Simulation summary

Al on Hf's site next to Ta on Hf's site in HfZrO4 (Pc) (polar orthorhombic phase, Hf and Zr in alternate (001) planes, charge -1, spin 1/2, about C1 symmetry, nucleus: Zr with 7 O at 2.02 to 2.31 Å, 3.43 Å from the atom with the most spin) was studied in r2SCAN on HSE06 geometries (remark: hardly checked against measurements for such a metal; the isotropic part is numerically unsure by about 3 MHz; the isotropic part lacks core polarization; in a test radical the isotropic part was over 25% off the all-electron value), where its a_iso(⁹¹Zr) equals -4.99 MHz.